HSE06 gives an O vacancy near the interface of GeO2 on Ge(110) (0.3 Å into the amorphous GeO2 from interface 1, at a site bonded to 2 Ge) (remark: one site in one model; one charge is only metastable; the carrier is trapped on other atoms nearby; this method missed its lab check; includes rebonding) an unrelaxed charge transition level (-1 → 0, initial-state geometry) with respect to the valence band top of Ge of 0.15 eV, an E_relax after vertical transition (-1 → 0) of 2.37 eV and a mass-weighted displacement ΔQ between charge states 0 and -1 of 16.1 amu^½ Å.

HSE06 gives a near-interfacial V_Ge center in a SiO2-on-Ge(001) stack (3.4 Å into the Ge from interface 1, at a site bonded to 4 Ge) (remark: one site in one model; one charge is only metastable; not converged with the cell's size; this method missed its lab check) an unrelaxed charge transition level (-2 → -3, initial-state geometry) with respect to the valence band top of Ge of 0.91 eV, an E_relax after vertical transition (-2 → -3) of 0.11 eV, an unrelaxed charge transition level (-3 → -2, initial-state geometry) with respect to the valence band top of Ge of 0.74 eV, an E_relax after vertical transition (-3 → -2) of 0.06 eV and a mass-weighted displacement ΔQ between charge states -2 and -3 of 2.2 amu^½ Å.